Computed values

tetragonal Ca$_4$GeSb in P4/mmm was studied in DFT-r2SCAN, where its ΔE$_f$ equals -0.87 eV/atom. Within r²SCAN+rVV10, triclinic C$_9$H$_{14}$BrCl$_3$ in P$\bar{1}$ is found to have a ΔE$_f$ of -0.18 eV/atom. trigonal Np$_2$BiTl$_3$O$_9$ in P$\bar{3}$m1 was studied in DFT-r2SCAN, where its ΔE$_f$ equals -2.09 eV/atom. Within DFT-r2SCAN, orthorhombic In$_2$RuSc$_5$ in Pbam is found to have a ΔE$_f$ of -0.47 eV/atom. Ta4Nb2W5 in P-1 was studied in DFT-r2SCAN, where its ΔE$_f$ equals -0.05 eV/atom. In the lab, Pu2O3 (β (A), La2O3 type hexagonal, P-3m1) shows a formation enthalpy of -1656 kJ/mol, or -3.433 eV/atom. Within r²SCAN+U, C-type plutonium sesquioxide is found to have a ΔE$_f$ of -3.51 eV/atom. orthorhombic Ba$_2$PN$_3$ in Cmce was studied in DFT-r2SCAN, where its ΔE$_f$ equals -1.07 eV/atom. orthorhombic RhPdNiS$_4$ in Imma was studied in DFT-r2SCAN, where its ΔE$_f$ equals -0.49 eV/atom.